{"formula": "BeCdHg6Se8", "sg": "P-42m", "case": "neutral Hg vacancy (site 3 of 3), 32-atom cell", "xc": "DFT-PBEsol", "calculated energy of the lowest unoccupied state relative to the highest occupied state [eV]": 0.000}
{"formula": "Hf3ZrS5Te3", "sg": "Pm, no. 6", "case": "neutral S vacancy (V_S) (site 1 of 5), 24-atom cell", "xc": "HSE06+D3(BJ)", "calculated energy of the lowest unoccupied state relative to the highest occupied state [eV]": 0.094}
{"formula": "Li3VOF5", "sg": "P1, no. 1", "xc": "DD-RSH-CAM", "calculated energy of the lowest unoccupied state relative to the highest occupied state [eV]": 9.409, "maximum local spin moment [Bohr magnetons]": 0.879}
{"formula": "Rb3WO3F3", "sg": "R3, no. 146", "case": "N replacing O (N_O), 1 in 9", "xc": "PBE0", "calculated energy of the lowest unoccupied state relative to the highest occupied state [eV]": 2.898, "net spin magnetic moment per cell [Bohr magnetons]": 1}
{"formula": "W3MoSeTe7", "sg": "P3m1, no. 156", "case": "As replacing Te (As_Te) (site 3 of 7), 1 in 21", "xc": "rVV10", "calculated energy of the lowest unoccupied state relative to the highest occupied state [eV]": 0.000}
{"formula": "Rb2PdF2Cl2", "sg": "Cmmm", "xc": "hybrid DFT (HSE06)", "calculated energy of the lowest unoccupied state relative to the highest occupied state [eV]": 3.342}
{"formula": "nickel orthogermanate", "sg": "Fd-3m, no. 227", "case": "Rh replacing Ge (Rh_Ge), 1 in 4", "xc": "hybrid DFT (HSE06)", "calculated energy of the lowest unoccupied state relative to the highest occupied state [eV]": 1.396, "net spin magnetic moment per cell [Bohr magnetons]": 15, "maximum local spin moment [Bohr magnetons]": 1.720}
{"formula": "AgHg2AlTe4", "sg": "I-42m, no. 121", "xc": "DFT-PBEsol", "calculated energy of the lowest unoccupied state relative to the highest occupied state [eV]": 0.130}
{"formula": "V2WMoTe8", "sg": "P3m1, no. 156", "case": "neutral Te vacancy (Vac_Te) (site 7 of 8), 48-atom cell", "xc": "DFT (LDA)", "remark": "doubtful: the moment doesn't fit the electron count, so bands are partly filled on this k-mesh", "calculated energy of the lowest unoccupied state relative to the highest occupied state [eV]": 0.000}
{"formula": "MgInBi", "sg": "F-43m, no. 216", "case": "neutral Bi-on-In antisite defect (Bi_In), 24-atom cell", "xc": "DFT-PBEsol", "calculated energy of the lowest unoccupied state relative to the highest occupied state [eV]": 0.000}
{"formula": "Rb2AuBi", "sg": "Cmcm, no. 63", "case": "Mn replacing Au (Mn_Au), 1 in 8", "xc": "PBE0", "calculated energy of the lowest unoccupied state relative to the highest occupied state [eV]": 0.907, "net spin magnetic moment per cell [Bohr magnetons]": 4, "maximum local spin moment [Bohr magnetons]": 4.506}
{"formula": "HgZn2SeTe2", "sg": "P3m1, no. 156", "case": "I replacing Se (I_Se) (next to 4 Zn), 1 in 6", "xc": "vdW-DF3-opt2", "calculated energy of the lowest unoccupied state relative to the highest occupied state [eV]": 0.000}